DFT results

At the HSE12 level, SrSn2Ge2 (space group P-3m1, #164) shows a computed VBM–CBM gap of 0.00 eV.
At the TPSS level, fluorite-type PtAl2 (space group Fm-3m) (-1.2% uniaxial strain along [111]) shows a computed VBM–CBM gap of 0.00 eV. Experimentally, unstrained PtAl2 (Fm-3m) has a band gap of 0 eV (a metal, no gap).
At the r2SCAN+D4 level, AlBiO3 (space group C2/m, #12) shows a computed VBM–CBM gap of 2.93 eV.
According to HSE06, NbIrPb (space group F-43m, #216) has a computed VBM–CBM gap of 1.39 eV.
According to PBEsol, NaSrZnBi (space group F-43m, #216) (on the lattice of NaSrHgBi) has a computed VBM–CBM gap of 0.21 eV.
According to LC-ωPBE, ordered Ga0.6Al0.4P0.8Sb0.2 (space group R3m, #160) has a computed VBM–CBM gap of 4.75 eV.
At the DD-PBE0+SOC level, MgCaSe2 (space group R3m, #160) shows a computed VBM–CBM gap of 3.96 eV.
According to r2SCAN+D4, Ba2AgO4 (space group I4/mmm, #139) has a computed VBM–CBM gap of 0.00 eV.
At the HSE06 level, CoNi2Ga (space group P4/mmm, #123) shows a computed VBM–CBM gap of 0.00 eV.
At the N12 level, Ti6InSn (space group Pm-3, #200) shows a computed VBM–CBM gap of 0.00 eV.
At the LC-ωPBE level, ordered Ge0.25Si0.75 (space group I-42d, #122) (-1.5% uniaxial strain along [100]) shows a computed VBM–CBM gap of 4.96 eV.
According to HSE06+D3, InCl2Br (space group C2/m) has a computed VBM–CBM gap of 4.35 eV.
At the PBEsol level, TaMoN2 (space group P-6) shows a computed VBM–CBM gap of 0.00 eV.
According to HSE06+D3(BJ), SnZr3SSe7 (space group P3m1, #156) has a computed VBM–CBM gap of 0.77 eV.
According to r2SCAN+SOC, La2AuSi (space group Pmmm, #47) has a computed VBM–CBM gap of 0.00 eV.
According to PBEsol, RbIn2TlSe4 (space group P-6m2, #187) (+2% biaxial strain in the (10-10) plane) has a computed VBM–CBM gap of 0.54 eV.